DFT results

## amorphous In2O3, 12 non-hydroxyl O atoms (those within 4 Å of the defect) at interstitial H (charge -1; as a hydroxyl; nearest metals In at 2.3 Å, In at 2.6 Å, In at 2.7 Å, In at 2.8 Å and In at 3.0 Å)
r2SCAN results
remark: not checked against measurements; a learned potential made the glass; it may ionize in a larger cell; metals trap two of the electrons, and in HSE06 such forms are almost never as stable as charge +1; includes a lasting rearrangement of the glass; without the cell's charged background, about 0.2 eV higher per unit of positive charge
average initial-state O 1s core-level binding energy shift relative to the same atoms in the defect-free structure: -0.14 eV

## non-crystalline In-Ga oxide of metal composition In:Ga = 1:1, 14 O atoms (those within 4 Å of the defect) at an O vacancy holding one H (charge -1; as H on metal; the missing O was bonded to 4 In; nearest metals In at 2.1 Å, In at 2.3 Å, In at 2.3 Å, In at 2.6 Å and Ga at 3.1 Å)
r2SCAN results
remark: not checked against measurements; a learned potential made the glass; it may ionize in a larger cell; metals trap two of the electrons, and in HSE06 such forms are almost never as stable as charge +1; without the cell's charged background, about 0.2 eV higher per unit of positive charge
average initial-state O 1s core-level binding energy shift relative to the same atoms in the defect-free structure: 0.04 eV

## amorphous Ga-Zn oxide (Ga:Zn = 5:1), 13 non-hydroxyl O atoms (those within 4 Å of the defect) at interstitial H (charge -1; as a hydroxyl; nearest metals Ga at 2.4 Å, Ga at 2.6 Å, Ga at 2.6 Å, Ga at 2.8 Å and Zn at 2.8 Å)
r2SCAN results
remark: not checked against measurements; a learned potential made the glass; it may ionize in a larger cell; metals trap two of the electrons, and in HSE06 such forms are almost never as stable as charge +1; includes a lasting rearrangement of the glass; without the cell's charged background, about 0.2 eV higher per unit of positive charge
average initial-state O 1s core-level binding energy shift relative to the same atoms in the defect-free structure: -0.08 eV

## non-crystalline Ga-Zn oxide of metal composition Ga:Zn = 1:1, 12 O atoms (those within 4 Å of the defect) at an O vacancy (charge 0; the missing O was bonded to 1 Ga and 3 Zn; nearest metals Zn at 1.5 Å, Ga at 1.7 Å, Zn at 1.8 Å, Zn at 2.5 Å and Ga at 3.3 Å)
r2SCAN results
remark: not checked against measurements; a learned potential made the glass
average initial-state O 1s core-level binding energy shift relative to the same atoms in the defect-free structure: -0.09 eV

## low-density amorphous InGaZnO4 (4.75 g/cm³), 10 O atoms (those within 4 Å of the defect) at an O vacancy (charge 0; the missing O was bonded to 2 In and 1 Zn; nearest metals Zn at 1.6 Å, In at 1.9 Å, In at 2.5 Å, Ga at 3.0 Å and Ga at 3.5 Å)
r2SCAN results
remark: not checked against measurements; a learned potential made the glass
average initial-state O 1s core-level binding energy shift relative to the same atoms in the defect-free structure: 0.03 eV

## non-crystalline In-Zn oxide of metal composition In:Zn = 1:2, 13 O atoms (those within 4 Å of the defect) at an O vacancy holding one H (charge +1; as H on metal; the missing O was bonded to 2 In and 2 Zn; nearest metals Zn at 2.0 Å, Zn at 2.1 Å, In at 2.1 Å, In at 2.4 Å and Zn at 3.4 Å)
r2SCAN results
remark: not checked against measurements; a learned potential made the glass; without the cell's charged background, about 0.2 eV higher per unit of positive charge
average initial-state O 1s core-level binding energy shift relative to the same atoms in the defect-free structure: 0.21 eV

## amorphous In-Ga-Zn oxide (In:Ga:Zn = 1:1:4), 20 O atoms (those within 4 Å of the defect) at an O vacancy holding one H (charge -1; as H on metal; the missing O was bonded to 1 In, 1 Ga and 2 Zn; nearest metals Zn at 1.6 Å, In at 1.6 Å, Zn at 2.1 Å, Zn at 2.4 Å and Ga at 2.9 Å)
r2SCAN results
remark: not checked against measurements; a learned potential made the glass; it may ionize in a larger cell; metals trap two of the electrons, and in HSE06 such forms are almost never as stable as charge +1; without the cell's charged background, about 0.2 eV higher per unit of positive charge
average initial-state O 1s core-level binding energy shift relative to the same atoms in the defect-free structure: -0.03 eV

## amorphous Al2O3 film on amorphous InGaZn4O7, model's 8 O atoms bonded to two Zn, one Ga and one In in the amorphous InGaZn4O7 in a stack
PBEsol on HSE06 geometries results
remark: atoms' shifts narrowly missed their lab check; one small model of the interface
mean initial-state O 1s binding energy shift relative to the average in the amorphous InGaZn4O7 interior: 0.15 eV
minimum initial-state ΔBE(O 1s) vs. mean line in the a-InGaZn4O7 interior: -0.23 eV
maximum initial-state O 1s XPS chemical shift, measured from the mean peak position inside the amorphous InGaZn4O7: 0.36 eV

## amorphous In-Ga-Zn oxide (In:Ga:Zn = 4:2:3), 10 non-hydroxyl O atoms (those within 4 Å of the defect) at interstitial H (charge +1; as a hydroxyl; nearest metals Zn at 2.4 Å, Zn at 2.5 Å, Zn at 2.6 Å, In at 2.8 Å and In at 3.6 Å)
r2SCAN results
remark: not checked against measurements; a learned potential made the glass; includes a lasting rearrangement of the glass; without the cell's charged background, about 0.2 eV higher per unit of positive charge
average initial-state O 1s core-level binding energy shift relative to the same atoms in the defect-free structure: -0.10 eV

## non-crystalline Ga-Zn oxide of metal composition Ga:Zn = 1:5, 11 O atoms (those within 4 Å of the defect) at an O vacancy (charge +2; the missing O was bonded to 4 Zn; nearest metals Zn at 2.1 Å, Zn at 2.3 Å, Zn at 2.3 Å, Zn at 2.4 Å and Zn at 2.9 Å)
r2SCAN results
remark: not checked against measurements; a learned potential made the glass; without the cell's charged background, about 0.2 eV higher per unit of positive charge
average initial-state O 1s core-level binding energy shift relative to the same atoms in the defect-free structure: 0.28 eV

## amorphous InGaZnO_x (In/Ga/Zn molar ratio 2/3/1), 11 O atoms (those within 4 Å of the defect) at an O vacancy (charge +2; the missing O was bonded to 1 In, 1 Ga and 1 Zn; nearest metals In at 2.8 Å, Zn at 2.9 Å, Ga at 3.1 Å, In at 3.3 Å and Ga at 3.5 Å)
r2SCAN results
remark: not checked against measurements; a learned potential made the glass; includes a lasting rearrangement of the glass; without the cell's charged background, about 0.2 eV higher per unit of positive charge
average initial-state O 1s core-level binding energy shift relative to the same atoms in the defect-free structure: 0.21 eV

## amorphous Al2O3 film on amorphous InGaZnO4, model's 2 O atoms bonded to two Al and one Zn in the amorphous Al2O3 in a stack
PBEsol on HSE06 geometries results
remark: atoms' shifts narrowly missed their lab check; one small model of the interface; the band offset between the layers probably has the wrong sign
mean initial-state O 1s binding energy shift relative to the average in the amorphous InGaZnO4 interior: -0.69 eV
minimum initial-state ΔBE(O 1s) vs. mean line in the a-InGaZnO4 interior: -0.80 eV
maximum initial-state O 1s XPS chemical shift, measured from the mean peak position inside the amorphous InGaZnO4: -0.58 eV

## HfO2-on-GaAs heterostructure with (110) substrate orientation, model's 3 O atoms bonded to two Hf in the amorphous HfO2 in a stack
PBEsol on HSE06 geometries results
remark: atoms' shifts narrowly missed their lab check; one small model of the interface
mean initial-state O 1s binding energy shift relative to the average in the amorphous HfO2 interior: -0.54 eV
minimum initial-state ΔBE(O 1s) vs. mean line in the a-HfO2 interior: -0.67 eV
maximum initial-state O 1s XPS chemical shift, measured from the mean peak position inside the amorphous HfO2: -0.36 eV

## non-crystalline In-Zn oxide of metal composition In:Zn = 1:3, 11 non-hydroxyl O atoms (those within 4 Å of the defect) at interstitial H (charge +1; as a hydroxyl; nearest metals Zn at 2.3 Å, Zn at 2.4 Å, Zn at 2.5 Å, Zn at 2.6 Å and Zn at 2.7 Å)
r2SCAN results
remark: not checked against measurements; a learned potential made the glass; without the cell's charged background, about 0.2 eV higher per unit of positive charge
average initial-state O 1s core-level binding energy shift relative to the same atoms in the defect-free structure: 0.19 eV

## amorphous In-Ga-Zn oxide (In:Ga:Zn = 3:1:1), 12 O atoms (those within 4 Å of the defect) at an O vacancy (charge 0; the missing O was bonded to 2 In and 1 Ga; nearest metals Ga at 1.6 Å, In at 1.9 Å, In at 2.6 Å, In at 3.5 Å and In at 3.7 Å)
r2SCAN results
remark: not checked against measurements; a learned potential made the glass; it may ionize in a larger cell
average initial-state O 1s core-level binding energy shift relative to the same atoms in the defect-free structure: -0.02 eV

## non-crystalline In-Zn oxide of metal composition In:Zn = 5:1, 13 non-hydroxyl O atoms (those within 4 Å of the defect) at interstitial H (charge -1; as a hydroxyl; nearest metals In at 2.7 Å, In at 2.8 Å, In at 2.8 Å, In at 2.8 Å and In at 2.9 Å)
r2SCAN results
remark: not checked against measurements; a learned potential made the glass; metals trap two of the electrons, and in HSE06 such forms are almost never as stable as charge +1; includes a lasting rearrangement of the glass; without the cell's charged background, about 0.2 eV higher per unit of positive charge
average initial-state O 1s core-level binding energy shift relative to the same atoms in the defect-free structure: -0.01 eV

## amorphous Al2O3 film on amorphous In3GaZn2O8, model's 48 O atoms bonded to three Al in the amorphous Al2O3 in a stack
PBEsol on HSE06 geometries results
remark: atoms' shifts narrowly missed their lab check; one small model of the interface; includes this model's interface dipole
mean initial-state O 1s binding energy shift relative to the average in the amorphous In3GaZn2O8 interior: -0.47 eV
minimum initial-state ΔBE(O 1s) vs. mean line in the a-In3GaZn2O8 interior: -1.57 eV
maximum initial-state O 1s XPS chemical shift, measured from the mean peak position inside the amorphous In3GaZn2O8: 0.27 eV

## amorphous ZrO2 film on amorphous Al2O3, model's 18 O atoms bonded to four Zr in the amorphous ZrO2 in a stack
PBEsol on HSE06 geometries results
remark: atoms' shifts narrowly missed their lab check; one small model of the interface
mean initial-state O 1s binding energy shift relative to the average in the amorphous ZrO2 interior: 0.15 eV
minimum initial-state ΔBE(O 1s) vs. mean line in the a-ZrO2 interior: -0.45 eV
maximum initial-state O 1s XPS chemical shift, measured from the mean peak position inside the amorphous ZrO2: 0.45 eV

## amorphous In-Ga-Zn oxide (In:Ga:Zn = 2:1:3), 13 O atoms (those within 4 Å of the defect) at an O vacancy (charge 0; the missing O was bonded to 1 In, 1 Ga and 2 Zn; nearest metals Ga at 1.7 Å, In at 1.9 Å, Zn at 2.0 Å, Zn at 2.6 Å and Ga at 2.8 Å)
r2SCAN results
remark: not checked against measurements; a learned potential made the glass; it may ionize in a larger cell
average initial-state O 1s core-level binding energy shift relative to the same atoms in the defect-free structure: -0.12 eV

## non-crystalline In-Ga oxide of metal composition In:Ga = 1:2, 13 non-hydroxyl O atoms (those within 4 Å of the defect) at interstitial H (charge +1; as a hydroxyl; nearest metals Ga at 2.5 Å, Ga at 2.5 Å, Ga at 2.7 Å, Ga at 3.3 Å and Ga at 3.5 Å)
r2SCAN results
remark: not checked against measurements; a learned potential made the glass; without the cell's charged background, about 0.2 eV higher per unit of positive charge
average initial-state O 1s core-level binding energy shift relative to the same atoms in the defect-free structure: 0.14 eV

## amorphous InGaZnO_x (In/Ga/Zn molar ratio 5/1/3), 13 O atoms (those within 4 Å of the defect) at an O vacancy (charge 0; the missing O was bonded to 2 In, 1 Ga and 1 Zn; nearest metals In at 1.6 Å, In at 2.0 Å, Zn at 2.5 Å, Ga at 2.8 Å and Zn at 3.6 Å)
r2SCAN results
remark: not checked against measurements; a learned potential made the glass
average initial-state O 1s core-level binding energy shift relative to the same atoms in the defect-free structure: -0.01 eV

## Al2O3 on GaN(0001), model's 55 O atoms bonded to three Al in the amorphous Al2O3 in a stack
PBEsol on HSE06 geometries results
remark: atoms' shifts narrowly missed their lab check; one small model of the interface; the glass has partly ordered
mean initial-state O 1s binding energy shift relative to the average in the amorphous Al2O3 interior: 0.11 eV
minimum initial-state ΔBE(O 1s) vs. mean line in the a-Al2O3 interior: -0.82 eV
maximum initial-state O 1s XPS chemical shift, measured from the mean peak position inside the amorphous Al2O3: 0.88 eV

## amorphous InGaZnO_x (In/Ga/Zn molar ratio 2/1/1), 10 O atoms (those within 4 Å of the defect) at an O vacancy (charge +2; the missing O was bonded to 3 In and 1 Zn; nearest metals In at 2.1 Å, In at 2.4 Å, Zn at 2.5 Å, In at 2.8 Å and Zn at 3.1 Å)
r2SCAN results
remark: not checked against measurements; a learned potential made the glass; includes a lasting rearrangement of the glass; without the cell's charged background, about 0.2 eV higher per unit of positive charge
average initial-state O 1s core-level binding energy shift relative to the same atoms in the defect-free structure: -0.04 eV

## amorphous InGaZnO_x (In/Ga/Zn molar ratio 1/2/1), 10 O atoms (those within 4 Å of the defect) at an O vacancy (charge 0; the missing O was bonded to 3 Ga; nearest metals Ga at 1.5 Å, Ga at 1.7 Å, Ga at 2.6 Å, Ga at 3.4 Å and Zn at 3.4 Å)
r2SCAN results
remark: not checked against measurements; a learned potential made the glass
average initial-state O 1s core-level binding energy shift relative to the same atoms in the defect-free structure: -0.03 eV

## amorphous InGaZnO_x (In/Ga/Zn molar ratio 1/1/2), 12 non-hydroxyl O atoms (those within 4 Å of the defect) at interstitial H (charge +1; as a hydroxyl; nearest metals Zn at 2.4 Å, Zn at 2.6 Å, Zn at 2.9 Å, In at 2.9 Å and In at 3.4 Å)
r2SCAN results
remark: not checked against measurements; a learned potential made the glass; without the cell's charged background, about 0.2 eV higher per unit of positive charge
average initial-state O 1s core-level binding energy shift relative to the same atoms in the defect-free structure: 0.16 eV

## non-crystalline In-Ga oxide of metal composition In:Ga = 2:1, 14 non-hydroxyl O atoms (those within 4 Å of the defect) at interstitial H (charge +1; as a hydroxyl; nearest metals Ga at 2.5 Å, Ga at 2.6 Å, Ga at 2.6 Å, In at 2.8 Å and In at 2.9 Å)
r2SCAN results
remark: not checked against measurements; a learned potential made the glass; without the cell's charged background, about 0.2 eV higher per unit of positive charge
average initial-state O 1s core-level binding energy shift relative to the same atoms in the defect-free structure: -0.04 eV

## sandwich of non-crystalline HfO2 between tungsten (110) slabs enriched in oxygen by 6.2 atoms per nm², model's 2 O atoms bonded to two Hf in the amorphous HfO2 in a stack
PBEsol on r2SCAN geometries results
remark: atoms' shifts narrowly missed their lab check; one small model of the interface; the stack has a lower, rebuilt form; the shift's zero is unsure by a few tenths of an eV
mean oxygen 1s core-level binding-energy shift (initial state) from the average over the amorphous HfO2 region 3 to 5.5 Å from the metal: -0.43 eV
lowest oxygen 1s core-level binding-energy shift (initial state) from the average over the amorphous HfO2 region 3 to 5.5 Å from the metal: -0.49 eV
maximum O 1s initial-state CLS with respect to the average line position 3–5.5 Å from the metal in a-HfO2: -0.37 eV

## amorphous InGaZnO_x (In/Ga/Zn molar ratio 4/1/1), 17 O atoms (those within 4 Å of the defect) at an O vacancy holding two H (charge 0; as two H on metals; the missing O was bonded to 3 In and 1 Zn; nearest metals In at 2.1 Å, In at 2.1 Å, In at 2.1 Å, In at 3.3 Å and In at 3.8 Å)
r2SCAN results
remark: not checked against measurements; a learned potential made the glass; includes a lasting rearrangement of the glass
average initial-state O 1s core-level binding energy shift relative to the same atoms in the defect-free structure: -0.11 eV

## amorphous InGaZnO_x (In/Ga/Zn molar ratio 5/1/6), 18 O atoms (those within 4 Å of the defect) at an O vacancy holding one H (charge -1; as H on metal; the missing O was bonded to 2 In and 2 Zn; nearest metals Zn at 1.8 Å, In at 2.0 Å, Zn at 2.3 Å, In at 2.7 Å and In at 3.7 Å)
r2SCAN results
remark: not checked against measurements; a learned potential made the glass; it may ionize in a larger cell; metals trap two of the electrons, and in HSE06 such forms are almost never as stable as charge +1; without the cell's charged background, about 0.2 eV higher per unit of positive charge
average initial-state O 1s core-level binding energy shift relative to the same atoms in the defect-free structure: -0.14 eV

## amorphous In-Ga-Zn oxide (In:Ga:Zn = 1:3:2), 11 non-hydroxyl O atoms (those within 4 Å of the defect) at interstitial H (charge +1; as a hydroxyl; nearest metals Ga at 2.3 Å, Zn at 2.4 Å, Ga at 3.3 Å, Zn at 3.3 Å and Zn at 3.4 Å)
r2SCAN results
remark: not checked against measurements; a learned potential made the glass; without the cell's charged background, about 0.2 eV higher per unit of positive charge
average initial-state O 1s core-level binding energy shift relative to the same atoms in the defect-free structure: 0.09 eV

## amorphous Ga2O3, 10 non-hydroxyl O atoms (those within 4 Å of the defect) at interstitial H (charge -1; as a hydroxyl; nearest metals Ga at 2.4 Å, Ga at 2.7 Å, Ga at 3.6 Å, Ga at 3.7 Å and Ga at 3.7 Å)
r2SCAN results
remark: not checked against measurements; a learned potential made the glass; metals trap two of the electrons, and in HSE06 such forms are almost never as stable as charge +1; without the cell's charged background, about 0.2 eV higher per unit of positive charge
average initial-state O 1s core-level binding energy shift relative to the same atoms in the defect-free structure: -0.05 eV

## amorphous In-Ga oxide (In:Ga = 3:1), 10 non-hydroxyl O atoms (those within 4 Å of the defect) at interstitial H (charge +1; as a hydroxyl; nearest metals In at 2.6 Å, In at 2.7 Å, In at 2.8 Å, In at 2.9 Å and In at 3.0 Å)
r2SCAN results
remark: not checked against measurements; a learned potential made the glass; includes a lasting rearrangement of the glass; without the cell's charged background, about 0.2 eV higher per unit of positive charge
average initial-state O 1s core-level binding energy shift relative to the same atoms in the defect-free structure: 0.08 eV